Within HISS, O_i in low-density a-InGaZnO₄ (ρ = 5.24 g/cm³) (at a site where it rests at charge 0 as a peroxide ion, with O bonded to Zn at 1.96 Å, Zn at 2.10 Å, In at 2.23 Å, and O bonded to Zn at 2.01 Å, In at 2.32 Å) (remark: a learned potential made the glass; not checked against measurements, and a related check on crystals missed; a single hole may be bound too weakly; one site in one model) is found to have a transition level below conduction band (0/-1) of 1.03 eV, a transition level below conduction band (-1/-2) of 1.56 eV, a transition level above valence band (0/-1) of 2.51 eV and a transition level above valence band (-1/-2) of 1.97 eV.